* gaseous MoSCl2, name: dichlorosulfidomolybdenum: ωB97M-V//ωB97X-D3(BJ) S-centred 3p character of the orbital holding the additional electron in the structurally relaxed anion 49 %, Mo-centred 4d character of the orbital holding the additional electron in the structurally relaxed anion 44 %, √⟨r²⟩ of the excess-electron orbital at the anion's equilibrium structure 1.8 angstrom
* gaseous AuS, name: gold monosulfide: ωB97M-V//ωB97X-D3(BJ) S-centred 3p character of the orbital holding the additional electron in the structurally relaxed anion 90 %, Au-centred 5d character of the orbital holding the additional electron in the structurally relaxed anion 6 %, √⟨r²⟩ of the excess-electron orbital at the anion's equilibrium structure 1.6 angstrom
* gaseous Sn(SMe)4, name: tetrakis(methanethiolato)tin: ωB97M-V//ωB97X-D3(BJ) S-centred 3p character of the orbital holding the additional electron in the structurally relaxed anion 49 %, Sn-centred 5s character of the orbital holding the additional electron in the structurally relaxed anion 23 %, Sn-centred 5p character of the orbital holding the additional electron in the structurally relaxed anion 21 %, √⟨r²⟩ of the excess-electron orbital at the anion's equilibrium structure 2.5 angstrom
* gaseous S3, name: trisulfur: ωB97M-V//ωB97X-D3(BJ) S-centred 3p character of the orbital holding the additional electron in the structurally relaxed anion 99 %, √⟨r²⟩ of the excess-electron orbital at the anion's equilibrium structure 1.9 angstrom